DFT results

Na4AgAu3Te2Se2 [Fmm2]
functional: DFT (PBEsol)
remark: doubtful: the cell and its end members may not have kept one structure
Na2Ag2TeSe–Na2Au2TeSe mixing energy (P4mm endmembers as reference): -3.064 meV atom⁻¹

ScInN2 [P3m1]
functional: r2SCAN meta-GGA
mean atomic volume: 15 A^3/atom

ordered Ga0.75Al0.25P [Pmm2], neutral aluminum antisite on the gallium site (site 2 of 2), 32 atoms per supercell
functional: HSE06@PBE
calculated widest DOS gap near the Fermi level EF: 2.277 eV
calculated occupied-unoccupied gap: 2.277 eV

(110) Ca2Ti2MnO8 surface [C2/m], 10.4-Å-thick slab
functional: DFT (PBEsol)
average nearest-neighbor distance ⟨dNN⟩: 1.917 Å
distance between the top and bottom atomic planes of the slab: 9.111 Å
minimum nearest-neighbour distance: 1.728 Å

(111) diamond cubic Si surface, hydrogen-terminated film, 12.6 Å thick
functional: DFT (PBE)
ionization potential: 4.8 eV

PtAu [P4/mmm]
functional: DFT (PBEsol)
ΘD (elastic): 193.6 K

Mo3Sb7 [Im-3m], Sn substituting for Sb (7-fold site), 1 in 28
functional: DFT (PBEsol)
ΔE_sub: 0.5 eV

LiBaP [P31m], carbon on the phosphorus site (next to 3 Ba and 6 Li), 1 of 9 replaced
functional: DFT (PBEsol)
ΔE_sub: 5.2 eV